First-principles data

| formula | symmetry | method | p-type zT_max at 900 K with κ_lat extrapolated from 300 K |
|---|---|---|---|
| TlBSe₃ | Cc | derived from AMSET without the carriers' screening of phonons (r2SCAN's bands fitted to HSE06's, with spin-orbit coupling), and from the phonons' Boltzmann equation (r2SCAN+rVV10) | 0.94 |
| olivine-type Mg₂GeSe₄ | - | derived from AMSET without the carriers' screening of phonons (r2SCAN's bands fitted to HSE06's, with spin-orbit coupling), and from the phonons' Boltzmann equation (r2SCAN) | 0.293 |
| HfSnS3 | Pnma | derived from AMSET without the carriers' screening of phonons (r2SCAN's bands fitted to HSE06's, with spin-orbit coupling), and from the phonons' Boltzmann equation (r2SCAN+rVV10) | 0.42 |
| Al₂TeSe₂ | I4₁md | derived from AMSET without the carriers' screening of phonons (r2SCAN's bands fitted to HSE06's, with spin-orbit coupling), and from the phonons' Boltzmann equation (r2SCAN+rVV10) | 0.194 |
| rock-salt BaTe | - | derived from AMSET without the carriers' screening of phonons (r2SCAN's bands fitted to HSE06's, with spin-orbit coupling), and from the phonons' Boltzmann equation (r2SCAN+rVV10) | 0.213 |
| HgBe₂Se₃ | Cc | derived from AMSET without the carriers' screening of phonons (r2SCAN's bands fitted to HSE06's, with spin-orbit coupling), and from the phonons' Boltzmann equation (r2SCAN) | 0.567 |
| CuTaS₃ | Pnma | derived from AMSET without the carriers' screening of phonons (r2SCAN's bands fitted to HSE06's, with spin-orbit coupling), and from the phonons' Boltzmann equation (r2SCAN+rVV10) | 0.475 |
| In₂TeS₂ | I4₁md | derived from AMSET without the carriers' screening of phonons (r2SCAN's bands fitted to HSE06's, with spin-orbit coupling), and from the phonons' Boltzmann equation (r2SCAN+rVV10) | 0.215 |
| Ba₄In₆O₁₃ | Iba2 | derived from AMSET without the carriers' screening of phonons (r2SCAN's bands fitted to HSE06's, with spin-orbit coupling), and from the phonons' Boltzmann equation (r2SCAN) | 0.179 |
| ScIn₃S₆ | R3 | derived from AMSET without the carriers' screening of phonons (r2SCAN's bands fitted to HSE06's, with spin-orbit coupling), and from the phonons' Boltzmann equation (r2SCAN+rVV10) | 0.563 |
| Zn₅Se₄S | R3m | derived from AMSET without the carriers' screening of phonons (r2SCAN's bands fitted to HSE06's, with spin-orbit coupling), and from the phonons' Boltzmann equation (r2SCAN) | 0.159 |
| GeSiO₃ | R3̄ | derived from AMSET without the carriers' screening of phonons (r2SCAN's bands fitted to HSE06's, with spin-orbit coupling), and from the phonons' Boltzmann equation (r2SCAN+rVV10) | 0.0349 |
| antiperovskite Mg₃SbN | - | derived from AMSET without the carriers' screening of phonons (r2SCAN's bands fitted to HSE06's, with spin-orbit coupling), and from the phonons' Boltzmann equation (r2SCAN+rVV10) | 0.303 |